Simulation summary

crystal	symmetry	case	method	remark	result
amorphous In-Ga-Zn oxide (In:Ga:Zn = 2:3:1)	-	O atom (bonded to 2 In and 2 Ga at 1.94 to 2.33 Å), defect-free, quenched sample 4	HSE06 on r2SCAN geometries	such values missed their lab check; a learned potential made the glass	¹⁷O C_Q 2.31 MHz
Cu (copper)	Fm-3m	triangular copper adatom island (6 atoms) on the (111)-oriented surface, unreconstructed, one layer high on the crystal's own sites, 6×6 cell, bounded by A steps (square microfacets)	DFT (PBEsol)	-	energy lowering due to structural relaxation 0.18 eV; avg. in-island bond length ⟨d⟩ 2.447 Å; average height above the clean terrace 1.94 Å
YSi (yttrium monosilicide)	Cmcm	C–vacancy complex (C_i–v_Y), in a hole beside the vacant site	RPBE	not checked against measurements; probably only metastable against splitting into two defects	formation energy above that of the most favorable C site, at the Y-rich extreme where the formation energy of a native defect falls to zero 5.04 eV; formation energy above that of the most favorable C site, at the Si-rich extreme where the formation energy of a native defect falls to zero 1.04 eV; formation energy relative to the most stable C site, at the midpoint of the chemical potential range 2.65 eV
Cu at one Ti site 0.2 Å deep in the TiN(100) slab	-	-	BEEF-vdW on rescaled rev-vdW-DF2 geometries	the same calculation in rev-vdW-DF2 missed its lab check on pure metals	ΔE_sub (Cu from Cu(s), Ti to Ti(s)) 4.05 eV; segregation energy relative to the equivalent site 4.2 Å below the surface (negative if this site is favored) -0.46 eV